First-principles data

CoPt2Ni (P2/m)
functional: LAK
density of states within about 0.2 eV of the Fermi level: 0.408 states/eV per atom
mean Fermi velocity: 5.957 10⁵ m/s
spin polarisation near the Fermi level: -26.76 %
largest spin moment on one atom: 2.151 μB

Ti5Pd (Cmmm)
functional: r²SCAN+rVV10
density of states within about 0.2 eV of the Fermi level: 1.216 states/eV per atom

Ag3AuAl4 (P4/mmm)
functional: HISS+SOC
density of states within about 0.2 eV of the Fermi level: 0.206 states/eV per atom

ordered Nb0.5Ta0.5S1.5Te0.5 (P3m1)
functional: LDA
density of states within about 0.2 eV of the Fermi level: 0.917 states/eV per atom

ordered In0.5Ga0.5Sb0.75As0.25 (P3m1)
functional: HSE06
density of states within about 0.2 eV of the Fermi level: 0.037 states/eV per atom

RuAgCu2 (Pmm2)
functional: r²SCAN+SOC
density of states within about 0.2 eV of the Fermi level: 0.506 states/eV per atom
mean Fermi velocity: 4.485 10⁵ m/s

AgSnSb (P3m1)
functional: WC
density of states within about 0.2 eV of the Fermi level: 0.470 states/eV per atom
mean Fermi velocity: 9.983 10⁵ m/s

Nb4Mn (I4/m), (001) in-plane biaxial strain of +2%
functional: r²SCAN
density of states within about 0.2 eV of the Fermi level: 0.866 states/eV per atom
energy relative to the unstrained cell: 10.64 meV/atom
mean in-plane stress, positive in tension: 4.987 GPa

AlBNP (Pmm2), uniaxial strain ε = -2.4% along [001]
functional: HSE06
density of states within about 0.2 eV of the Fermi level: 0.136 states/eV per atom

YTaAs (I4/mmm)
functional: LDA
density of states within about 0.2 eV of the Fermi level: 0.657 states/eV per atom

LaZrAs2 (R-3m)
functional: optB88-vdW
density of states within about 0.2 eV of the Fermi level: 0.476 states/eV per atom
mean Fermi velocity: 5.106 10⁵ m/s

AgCu2GaS4 (I-42m)
functional: PBEsol+D3(BJ)
density of states within about 0.2 eV of the Fermi level: 0.634 states/eV per atom

Ti4CuGaN2 (P-6m2)
functional: LDA
density of states within about 0.2 eV of the Fermi level: 0.612 states/eV per atom

fcc Cu
functional: MS-B86bl
density of states within about 0.2 eV of the Fermi level: 0.296 states/eV per atom
mean Fermi velocity: 10.98 10⁵ m/s

Y4SbP2Se (P2/m)
functional: BEEF-vdW
density of states within about 0.2 eV of the Fermi level: 0.265 states/eV per atom

VTaP2 (P-3m1), at the lattice parameters of VWP2
functional: HSEsol
density of states within about 0.2 eV of the Fermi level: 0.312 states/eV per atom

Mo3B4 (Immm)
functional: HSE06
density of states within about 0.2 eV of the Fermi level: 0.338 states/eV per atom
shear modulus (Hill average): 202.2 GPa
Young's modulus (Hill average): 505.3 GPa
Poisson's ratio (Hill average): 0.250
longitudinal speed of sound in a polycrystal: 8.547 km/s
transverse speed of sound in a polycrystal: 4.936 km/s

Ba2SrY (Cmmm)
functional: LDA
density of states within about 0.2 eV of the Fermi level: 1.194 states/eV per atom
mean Fermi velocity: 2.553 10⁵ m/s

Co3Si (P63/mmc), uniaxial strain ε = -2.4% along [0001]
functional: rVV10
density of states within about 0.2 eV of the Fermi level: 1.192 states/eV per atom
energy relative to the unstrained cell: 8.305 meV/atom
uniaxial stress, positive in tension: -10.25 GPa

Hf2GaSb3 (P-4m2), external pressure of 3 GPa
functional: HSE06
density of states within about 0.2 eV of the Fermi level: 0.275 states/eV per atom

Ca4Au (Pm-3m)
functional: r²SCAN
density of states within about 0.2 eV of the Fermi level: 0.949 states/eV per atom
Drude plasma energy (mean over directions): 3.554 eV
resistivity times mean free path, ρλ (mean over directions): 20.65 10⁻¹⁶ Ω m²

RhPdZnAl (P4mm), at 6 GPa
functional: LDA
density of states within about 0.2 eV of the Fermi level: 0.305 states/eV per atom
mean Fermi velocity: 5.936 10⁵ m/s

TaNiAl (Imma)
functional: HSE06
density of states within about 0.2 eV of the Fermi level: 0.589 states/eV per atom

Ge2Sn4SiC (Amm2), uniaxial strain ε = +0.8% along [100]
functional: LDA
density of states within about 0.2 eV of the Fermi level: 0.160 states/eV per atom
energy relative to the unstrained cell: 0.431 meV/atom
uniaxial stress, positive in tension: 0.731 GPa